Calculated properties

| Crystal | Symmetry | System | Method | Remark | Result |
|---|---|---|---|---|---|
| diamond (carbon) | - | O_C-O_C complex, charge +1, spin 1/2, about Cs symmetry, nucleus: C with 4 C at 1.53 to 1.55 Å, 2.34 Å from the atom with the most spin | DD-PBE0 on HSE06 geometries | - | ¹³C Fermi contact term a 30.0 MHz; axial component b of the carbon-13 hyperfine tensor (A∥ = a + 2b) 3.26 MHz; integrated spin magnetization in the atom's Voronoi volume 0.028 electrons |
| SnGeSSe monolayer of the SnS structure type whose top side carries Ge and Se and whose bottom side carries Sn and S | - | with the ferroelectric distortion removed, cell fully relaxed | LDA | not checked against measurements | total energy minus that of the polar form 10.96 meV per 4-atom cell |
| a-In-Ga-O (cation ratio In:Ga = 1:1) | - | O atom (bonded to 3 In; 3.19 Å from the defect) at an O vacancy with one H 2.6 Å away (charge -1; as H on metal; the missing O was bonded to 2 In and 1 Ga; the metals nearest to the vacant site are Ga at 1.6 Å, In at 1.9 Å, In at 2.0 Å, Ga at 3.6 Å and In at 3.7 Å) | r2SCAN | such values missed their lab check; a learned potential made the glass; metals trap two of the electrons, and in HSE06 such forms are almost never as stable as charge +1 | C_Q(¹⁷O) 6.10 MHz; η (EFG) 0.46 |
| the gas-phase dissociative electron attachment e⁻ + Co(EtCp)F → Co(EtCp)⁻ + F | - | - | PBE0-D3(BJ)//ωB97X-D3(BJ) | not checked against measurements | 0 K thermochemical threshold energy 4.55 eV |
| gas-phase dissociative electron attachment e⁻ + RuCpEt → RuEt + Cp⁻ | - | - | CCSD(T)//ωB97X-D3(BJ) | not checked against measurements; some of this molecule's thresholds have a large triples correction; a species has a lower, rearranged form | 0 K thermochemical threshold energy 2.79 eV |
| hexagonal lanthanum oxide | - | point defect Co_La, charge -2, spin 1, about C1 symmetry, nucleus: Co with 3 O at 1.91 to 2.29 Å and 2 La at 3.08 to 3.10 Å, part of the defect and with the most spin | DD-PBE0 on HSE06 geometries | transition-metal guests' couplings missed their lab check; the orbital term is left out, and may be large | one-third of the trace of the ⁵⁹Co hyperfine tensor -138 MHz; anisotropic ⁵⁹Co hyperfine parameter b (A∥ = a + 2b) -33.7 MHz |
| silicon-I | - | Va_Si-Bi_Si complex, charge +1, spin 1, about Cs symmetry, nucleus: Si with 3 Si at 2.34 to 2.35 Å, with the most spin, mean of 2 alike | r2SCAN on HSE06 geometries | the ground state is unsure | integrated spin magnetization in the atom's Voronoi volume 0.433 electrons |
| interstitial B atom beneath the θ-CuAl2(001) surface with Al termination | - | energetically most favourable site 2.15–5 Å into the slab, at 1.4 B atoms per square nanometre | RPBE on rescaled rev-vdW-DF2 geometries | the same calculation in rev-vdW-DF2 missed its lab check on pure metals | boron absorption energy (gas reference: BH3 minus 3/2 H2, negative for exothermic uptake) 0.30 eV; E_rel with respect to B_ads 0.26 eV |
| indium-doped Si3Ge (P-4m2) containing 3.8×10²⁰ cm⁻³ of substitutional In_Ge (3.12% of that sublattice) | - | non-SOC calculation, ordered alloy host at its undoped r2SCAN lattice constants, periodic neutral impurity array | HSE06 on r2SCAN geometries | not checked against measurements | EC at 0.33 of ΓZ minus E_CBM (undoped host) 0.180 eV; change on doping of the conduction-band valley energy at 0.33 from Γ to Z relative to EC 0.000 eV |
| the gas-phase abstraction Mo((CH3)3CN)2Cl2 + H → Mo((CH3)3CN)2Cl + HCl | - | - | ωB97M-V//ωB97X-D3(BJ) | this method missed its lab check on transition metals' reaction enthalpies | molar reaction enthalpy ΔrH at T = 298 K -30.6 kJ mol⁻¹; Gibbs free energy of reaction at 100 °C and 1 bar -51.4 kJ mol⁻¹; Gibbs free energy of reaction at 200 °C and 1 bar -56.9 kJ mol⁻¹; Gibbs free energy of reaction at 300 °C and 1 bar -62.1 kJ mol⁻¹; Gibbs free energy of reaction at 400 °C and 1 bar -67.1 kJ mol⁻¹ |
| gaseous Ru(Me-amd)(CO) | - | name: carbonyl(N,N'-dimethylacetamidinato)ruthenium | binary-encounter-Bethe (BEB) theory on G0W0 levels//ωB97X-D3(BJ) | not checked against measurements | total electron ionization cross section at 50 eV 25.5 Å²; total electron ionization cross section at 70 eV 26.9 Å²; total electron ionization cross section at 100 eV 26.3 Å²; total electron ionization cross section at 200 eV 21.1 Å²; total electron ionization cross section at 500 eV 12.5 Å²; total electron ionization cross section at 1000 eV 7.63 Å² |
| adsorbate-free Cu(100) | - | surface Cu atom (bonded to H and 8 Cu; level with the adsorbate-free surface's top heavy atom; one of 3 alike) beside the adsorbed product of the step N2H4 → NHNH2* + H* (N2H4 dissociates at a bond to H), areal coverage of 0.99 per square nanometer | r2SCAN ΔSCF on r2SCAN+rVV10 geometries | the product may have lower forms | Cu 2p3/2 BE (vs. EF, one-point calibration to experiment) 932.71 eV; Cu 2p3/2 BE shift from the substrate signal -0.09 eV; initial-state contribution to the Cu 2p3/2 core-level shift relative to the substrate peak -0.39 eV; final-state contribution to the Cu 2p3/2 core-level shift relative to the substrate peak 0.30 eV |
| the reaction Pt(CH3)2(CO)2* → Pt(CH3)2(CO)* + CO* on Si-terminated PtSi(011) (axes b < a < c) precovered with 17.7 Pt per nm² | - | 1.58 nm² cell | rev-vdW-DF2 | - | d(Pt–C) at the transition state for the bond being cleaved 2.48 Å; magnitude of the imaginary frequency at the transition state in the rigid-slab approximation 108 1/cm; q_ads(TS), net Bader charge 0.01 e; ZPE correction to Ea,fwd -0.02 eV |
| zinc blende gallium phosphide | F-43m | H_i-Te_P complex, charge +1, spin 1/2, about Cs symmetry, nucleus: Te with 4 Ga at 2.62 to 2.66 Å and 1 H at 2.64 Å, part of the defect, 5.98 Å from the atom with the most spin | DD-PBE0 on HSE06 geometries | this charge is never the stable one; the isotropic part lacks core polarization | Fermi contact hyperfine coupling of ¹²⁵Te 6.88 MHz; anisotropic ¹²⁵Te hyperfine constant b (A∥ = a + 2b) -6.25 MHz |
| baddeleyite-type hafnium oxide | - | Cu_i-Sc_Hf complex, spin state with total moment 0 μB for defect charge +2 and 1 μB for defect charge +1 | r2SCAN | the host also self-traps holes; such barriers missed their lab check, and real ones can be far lower | classical hole-capture energy barrier from the crossing of the configuration-coordinate curves, initial charge +1 0.02 eV; Marcus barrier for hole capture in charge state +1 0.03 eV |
| wurtzite GaN co-doped with Zn (16.7% of cation sites) and Ti (16.7% of cation sites) | - | (0001) film biaxially strained by -2%, one Ga32Zn8Ti8N48 SQS, P reversal in 48 f.u., lowest path found, path unconstrained | r2SCAN+rVV10 | not checked against measurements | ΔEsw (switching barrier) 108.8 meV per formula unit |